Calculated properties

| Compound | Symmetry | Theory | Computed band gap [eV] |
|---|---|---|---|
| Na2CdSiSe2S2 | C2 | TASK | 3.60 |